DFT results

When ScPt5Ge (space group P4/mmm) is calculated with r2SCAN, the formation enthalpy is -0.9 eV per atom. When IrSi3P3 (space group Cm) is calculated with r2SCAN+rVV10, the formation enthalpy is -0.5 eV per atom. When Fe3O5(OH) (space group Cmc2_1) is calculated with r2SCAN+U, the formation enthalpy is -1.2 eV per atom. We ran r2SCAN on KLiBe2F6 (space group C2/c) and found that its formation enthalpy is -3.4 eV per atom. We ran vdW-DF-cx on Pb2ZnTiO5 (space group I4mm) and found that its formation enthalpy is -1.8 eV per atom. When MnTlAs (space group I4/mmm) is calculated with r2SCAN, the formation enthalpy is -0.3 eV per atom. We ran r2SCAN+rVV10 on Cs2RbAg3Bi2 (space group R-3m) and found that its formation enthalpy is -0.3 eV per atom. When MnCo2B3 (space group Pnma) is calculated with r2SCAN, the formation enthalpy is -0.3 eV per atom. We ran r2SCAN on szomolnokite (FeSO4·H2O) (space group C2/c) and found that its formation enthalpy is -1.4 eV per atom. As measured, FeSO4·H2O (C2/c) has a formation enthalpy of -297.3 kcal/mol for FeSO4(H2O) (szomolnokite). We ran r2SCAN on Cd2AuScTe4 (space group P-3m1) and found that its formation enthalpy is -0.7 eV per atom. When Cu2Sb-type Fe2As is calculated with r2SCAN, the formation enthalpy is 0.1 eV per atom. When CsCu2Se2 (space group C2/m) is calculated with r2SCAN+rVV10, the formation enthalpy is -0.6 eV per atom.